First-principles data

Compound	Space group	experiment	Theory	Shear modulus μ [GPa]	Young's modulus [GPa]	Lateral contraction ratio ν	Crystallographic density Dx [g/cc]	Bulk modulus [GPa]	Ranganathan–Ostoja-Starzewski anisotropy index
ScCr2Te4	C2/m, monoclinic	-	r²SCAN+rVV10	29.9	75.4	0.26	5.96	52.7	0.14
NiAsTe4	P2/m	-	r²SCAN+rVV10	12.9	34.8	0.35	6.85	33.8	0.84
Zr8C2N3	C2/m	-	r²SCAN	96.2	245	0.27	6.64	181	0.23
MgH2P2O6·4H2O	P-1, triclinic	-	r²SCAN+rVV10	14.7	39.4	0.34	2.05	35.0	4.3
plumboselite (Pb3O2(SeO3))	-	density = 7.952 g/cm³ (plumboselite, orthorhombic, X-ray density)	r²SCAN+rVV10	20.8	53.1	0.28	8.08	37.5	0.75
MgTiCoRh	F-43m, cubic	-	r²SCAN	70.0	180	0.29	7.01	140	0.09
PbTe3	P4/nmm, tetragonal	-	r²SCAN+rVV10	10.8	30.0	0.40	7.45	48.1	10
Ba2ZrO3	Immm, orthorhombic	-	r²SCAN	44.2	113	0.27	5.97	76.2	0.76
ScTiRh4Al2	P4/mmm	-	r²SCAN	69.4	186	0.34	8.06	196	1.1
LaPdPtGe2	P4/nmm, tetragonal	-	r²SCAN	45.4	122	0.34	9.99	129	0.44
ordered Hf0.5Zr0.5NiCuAl	P-4m2, tetragonal	-	r²SCAN	56.7	152	0.34	8.24	157	0.37
Y3Zr3CuTe2	P-62m, hexagonal	-	r²SCAN	50.8	126	0.24	6.48	78.8	0.21
Sc2Rh3Ir3B4	P2/m, monoclinic	-	r²SCAN	123	318	0.29	11.1	252	0.12
CaGaSb	Pnma, orthorhombic	-	r²SCAN+rVV10	26.0	65.2	0.25	4.63	44.2	0.18
HfAu5	C2/m, monoclinic	-	r²SCAN	31.1	87.3	0.40	17.8	145	2.2
NbPt12Al3	P4/mmm	-	r²SCAN	98.6	261	0.33	17.4	250	0.20